DFT results

formula	symmetry	case	method	remark	isotropic ²⁹Si hyperfine coupling a [MHz]	axial ²⁹Si hyperfine coupling b (A∥ = a + 2b) [MHz]
4H-SiC	-	silicon-site beryllium adjacent to silicon-site vanadium, 4H polytype, charge 0, spin 1/2, on the hexagonal site of Si and the quasi-cubic site of Si, about C1 symmetry, nucleus: Si with 4 C at 1.86 to 1.90 Å, 1.86 Å from the atom with the most spin, the 3rd highest in isotropic coupling's size of 3 such	DD-PBE0 on HSE06 geometries	the isotropic part lacks core polarization	21.7	0.38
diamond cubic Si	Fd$\bar{3}$m, cubic	gold substitutional adjacent to interstitial iron (Au$_{Si}$–Fe$_{i}$), charge 0, spin 3/2, about Cs symmetry, nucleus: Si with 4 Si at 2.34 to 2.40 Å and 1 Fe at 2.61 Å, 2.61 Å from the atom with the most spin	r2SCAN on HSE06 geometries	the isotropic part lacks core polarization	-11.6	1.16
α-quartz SiO$_2$	-	silicon-site bismuth (Bi$_{Si}$), charge 0, spin 1/2, about C1 symmetry, nucleus: Si with 4 O at 1.60 to 1.62 Å, 4.27 Å from the atom with the most spin	r2SCAN on HSE06 geometries	the isotropic part lacks core polarization	-12.2	-1.34
zircon-type HfSiO$_4$	-	silicon-site boron adjacent to silicon-site phosphorus (B$_{Si}$–P$_{Si}$), charge -1, spin 1/2, about C1 symmetry, nucleus: Si with 4 O at 1.62 to 1.63 Å, 5.49 Å from the atom with the most spin	r2SCAN on HSE06 geometries	this charge is never the stable one; the isotropic part lacks core polarization	-1.86	-0.22
β-Si$_3$N$_4$	P6$_3$/m, hexagonal	silicon-site scandium (Sc$_{Si}$), charge 0, spin 1/2, about Cs symmetry, nucleus: Si with 4 N at 1.73 to 1.75 Å, 3.33 Å from the atom with the most spin, mean of 4 alike	HSE	the isotropic part lacks core polarization	4.75	-0.50